Simulation summary

1. PaH2Cl2 [R-3m]: DFT-HSE06 calculated band-gap energy 1.01 eV
2. MnCr2V3(PO4)6 [P1]: DFT-HSE06 calculated band-gap energy 1.60 eV
3. Li₇NpS₆ [R3]: DFT-HSE06 calculated band-gap energy 1.97 eV
4. C₆H₁₂N₂O₈S₃Zn [P2₁]: DFT-HSE06 calculated band-gap energy 4.11 eV
5. ScFeNiSi2 [I-4m2]: DFT-r2SCAN calculated band-gap energy 0.00 eV
6. Fe₂IrCl₈ [Cm]: DFT-HSE06 calculated band-gap energy 1.42 eV
7. Ba₂Ag₃InGa₄ [P-4m2]: DFT-r2SCAN calculated band-gap energy 0.00 eV
8. TiTa2Mn [P4/mmm]: DFT-r2SCAN calculated band-gap energy 0.00 eV